First-principles data

According to DFT (r2SCAN), a Ga atom (bonded to 4 O; 3.11 Å from the defect) at interstitial H (charge +1; as a hydroxyl; nearest metals Ga at 2.4 Å, Zn at 2.6 Å, Ga at 2.7 Å, Zn at 2.9 Å and Ga at 3.1 Å) in amorphous gallium zinc oxide with an atomic Ga:Zn ratio of 1:1 (remark: not checked against measurements; a learned potential made the glass; without the cell's charged background, about 0.2 eV higher per unit of positive charge; with the core hole its sign may differ) has a Ga 1s XPS binding energy shift (initial-state approximation) referenced to the mean of all Ga sites in the defect-free film of -0.25 eV and an initial-state contribution to the Ga 1s binding energy shift, referenced to the same atom with no defect present of 0.10 eV.

At the DFT (r2SCAN) level, a Ga atom (bonded to 4 O; 3.43 Å from the defect) at an O vacancy (charge 0; the missing O was bonded to 3 Ga; nearest metals Ga at 1.7 Å, Ga at 2.2 Å, Ga at 2.2 Å, Ga at 3.4 Å and Ga at 3.5 Å) in amorphous indium gallium oxide with an atomic In:Ga ratio of 1:5 (remark: not checked against measurements; a learned potential made the glass; includes a lasting rearrangement of the glass; with the core hole its sign may differ) shows a Ga 1s XPS binding energy shift (initial-state approximation) referenced to the mean of all Ga sites in the defect-free film of 0.10 eV and an initial-state contribution to the Ga 1s binding energy shift, referenced to the same atom with no defect present of 0.22 eV.

At the DFT (r2SCAN) level, a Ga atom (bonded to 4 O; 3.24 Å from the defect) at an O vacancy (charge +2; the missing O was bonded to 1 In and 2 Ga; nearest metals Ga at 1.9 Å, Ga at 2.3 Å, In at 2.5 Å, In at 3.0 Å and Ga at 3.2 Å) in amorphous In-Ga-Zn oxide (In:Ga:Zn = 2:3:1) (remark: not checked against measurements; a learned potential made the glass; without the cell's charged background, about 0.2 eV higher per unit of positive charge; with the core hole its sign may differ) shows a Ga 1s XPS binding energy shift (initial-state approximation) referenced to the mean of all Ga sites in the defect-free film of 0.18 eV and an initial-state contribution to the Ga 1s binding energy shift, referenced to the same atom with no defect present of 0.25 eV.

At the DFT (r2SCAN) level, a Ga atom (bonded to 5 O; 3.68 Å from the defect) at an O vacancy (charge 0; the missing O was bonded to 1 In and 2 Ga; nearest metals Ga at 1.5 Å, In at 1.5 Å, Ga at 2.5 Å, Ga at 3.3 Å and In at 3.4 Å) in amorphous indium gallium oxide with an atomic In:Ga ratio of 1:2 (remark: not checked against measurements; a learned potential made the glass; with the core hole its sign may differ) shows a Ga 1s XPS binding energy shift (initial-state approximation) referenced to the mean of all Ga sites in the defect-free film of 0.58 eV and an initial-state contribution to the Ga 1s binding energy shift, referenced to the same atom with no defect present of 0.39 eV.

According to DFT (r2SCAN), a Ga atom (bonded to 4 O; 3.81 Å from the defect) at an O vacancy (charge +2; the missing O was bonded to 3 Ga; nearest metals Ga at 1.7 Å, Ga at 2.3 Å, Ga at 2.3 Å, Ga at 3.4 Å and Ga at 3.6 Å) in amorphous In-Ga-Zn oxide (In:Ga:Zn = 1:4:1) (remark: not checked against measurements; a learned potential made the glass; without the cell's charged background, about 0.2 eV higher per unit of positive charge; with the core hole its sign may differ) has a Ga 1s XPS binding energy shift (initial-state approximation) referenced to the mean of all Ga sites in the defect-free film of 0.24 eV and an initial-state contribution to the Ga 1s binding energy shift, referenced to the same atom with no defect present of 0.14 eV.

According to DFT (r2SCAN), a Ga atom (bonded to 4 O; 3.12 Å from the defect) at an O vacancy holding two H (charge 0; as two H on metals; the missing O was bonded to 1 Ga and 3 Zn; nearest metals Ga at 1.7 Å, Zn at 2.2 Å, Zn at 2.4 Å, Zn at 2.5 Å and Zn at 3.3 Å) in amorphous gallium zinc oxide with an atomic Ga:Zn ratio of 1:2 (remark: not checked against measurements; a learned potential made the glass; includes a lasting rearrangement of the glass; with the core hole its sign may differ) has a Ga 1s XPS binding energy shift (initial-state approximation) referenced to the mean of all Ga sites in the defect-free film of -0.42 eV and an initial-state contribution to the Ga 1s binding energy shift, referenced to the same atom with no defect present of 0.13 eV.

At the DFT (r2SCAN) level, a Ga atom (bonded to 5 O; 3.36 Å from the defect) at an O vacancy holding one H (charge +1; as H on metal; the missing O was bonded to 2 In and 1 Ga; nearest metals Ga at 1.9 Å, In at 2.3 Å, In at 2.6 Å, In at 3.2 Å and In at 3.4 Å) in amorphous indium gallium oxide with an atomic In:Ga ratio of 2:1 (remark: not checked against measurements; a learned potential made the glass; without the cell's charged background, about 0.2 eV higher per unit of positive charge; with the core hole its sign may differ) shows a Ga 1s XPS binding energy shift (initial-state approximation) referenced to the mean of all Ga sites in the defect-free film of -0.11 eV and an initial-state contribution to the Ga 1s binding energy shift, referenced to the same atom with no defect present of 0.04 eV.

At the DFT (r2SCAN) level, a Ga atom (bonded to 5 O; 3.00 Å from the defect) at an O vacancy holding one H (charge -1; as H on metal; the missing O was bonded to 3 Ga; nearest metals Ga at 2.0 Å, Ga at 2.0 Å, Ga at 2.6 Å, Ga at 2.7 Å and Ga at 3.0 Å) in a-Ga2O3 (remark: not checked against measurements; a learned potential made the glass; metals trap two of the electrons; without the cell's charged background, about 0.2 eV higher per unit of positive charge; with the core hole its sign may differ) shows a Ga 1s XPS binding energy shift (initial-state approximation) referenced to the mean of all Ga sites in the defect-free film of -0.23 eV and an initial-state contribution to the Ga 1s binding energy shift, referenced to the same atom with no defect present of -0.11 eV.